α-cristobalite SiO2(101) with 4.9 single silanols per nm², Sb atom (in C3H9ClSbSeSi; bonded to Cl and Se, and to O of the surface) of the adsorbed product of the step O-SbCl2* + Se(SiMe3)2 → O-SbCl(Se(SiMe3))* + SiMe3Cl (earlier: SbCl3 binds at O-H and loses Cl as HCl), coverage 0.61 per nm² / PBEsol ΔSCF on r²SCAN+rVV10 geometries (remark: its lab check passed, but had no case like this; its calibration, in a metal, may not carry over; the product may have lower forms; less sure, as electrons probably drifted into a level that the hole pulls down) / Sb 3d5/2 BE (vs. E_vac of the adsorbate-free surface, one-point calibration to experiment) 535.88 eV